Simulation summary

According to r2SCAN+rVV10 on r2SCAN geometries, the recoil ejection of HfF from the surface of hydroxylated monoclinic HfO2(001), with 7.6 bridging OH per nm², then modified (OH replaced by F: 5.7 per nm²) (HfF with its bridging ligands kicked collectively along the outward normal, 4 Hf–O + 1 Hf–F + 1 F–Hf bonds to the surface, Hf depth 1.16 Å below the top atom, cell area 1.06 nm², 0 K) (remark: not checked against measurements) has a frozen-geometry removal energy E_rem of neutral HfF of 21.08 eV.